First-principles data

DFT-HSE06 predicts that ordered CaTi0.5Zr0.5O3 in No. 123 (on the lattice of Pb2TiZrO6) has a calculated minimum direct band gap of 3.907 eV.
HSE06@PBE gives ZnO in P42/mnm a calculated minimum direct band gap of 2.585 eV. In experiments on ZnO (P63mc), the band gap is 3.2 eV (300 K).
mBJ predicts that ordered Sc0.5In0.375Al0.125N in No. 6 has a calculated minimum direct band gap of 2.212 eV.
PBEsol+D3(BJ) predicts that ordered Na2AgSb0.5As0.5 in No. 38 has a calculated minimum direct band gap of 0.590 eV.